Computed values

a-SiO2 with an OH site density of 4.1 sites/nm², reaction [CH3O3S]* + HfCl4 → Cl* + [CH3O3S]HfCl3 at a full inhibitor layer of methanesulfonic acid (bound by MeSO3H + OH* → CH3SO3* + H2O; 3.4 per nm²), less one molecule per cell,, cell footprint 1.45 nm², gas pressure set to 10 Pa | transition-state theory on ωB97M-V//r2SCAN+rVV10 (remark: not checked against measurements; an unconfirmed saddle; one patch of a glass that a learned potential made; the slab has a lower form; with estimated vibrations) | log10 of the forward rate constant from the adsorbed state (s⁻¹) at 250 °C 2.2
Si(100)-(2×1):H,NH2 (one of each per dimer, NH2 at the same end of every dimer in a row), band of the antisymmetric N-H stretch of NH2 bonded to Si (the lower in wavenumber of 2 such; one mode per cell) at the reacting site after the step N-H* + MoO2Cl2 → N-MoO2Cl* + HCl, 1.2 nm² per periodic cell | r2SCAN+rVV10 (remark: the product may have lower forms) | harmonic vibrational frequency 3544 1/cm | ν_anh (Morse estimate) 3385 1/cm | harmonic frequency ω of the deuterated analog (D for H) 2610 1/cm
polar Pca2₁ Hf0.5Zr0.5O2 with cation-site fractions of 12.5% Gd and 12.5% Nb, 0 GPa, Hf12Zr12Gd4Nb4O64 quasirandom supercell, single configuration, single domain, 1-axis on the long axis, 3-axis on the polarization vector as defined from cubic fluorite | DFT-PBEsol (remark: not checked against measurements) | elastic stiffness C44 78 GPa | elastic stiffness C55 75 GPa | elastic stiffness C66 114 GPa
interstitial H in amorphous InGaZnO4 (cooling rate of 3 × 10¹² K/s), Fermi level at the conduction band edge, relative to ½H2 | DFT-HSE06 (remark: a learned potential made the glass; not checked against measurements) | standard deviation of the formation energy over sites, charge state +1 0.18 eV | standard deviation of the formation energy over sites in charge state -1 (only hydride configurations counted for charge -1) 0.27 eV